r2SCAN run on BaSrSiO4 in P3, (0001) surface finished: specific surface energy = 0.86 J/m2